DFT results

Ca₂HfO₄ (space group Pbam) / r2SCAN / smallest direct gap of the r2SCAN band structure underlying the model 4.37 eV
Ga₂TeS₂ (space group I4₁md) / r2SCAN / smallest direct gap of the r2SCAN band structure underlying the model 2.47 eV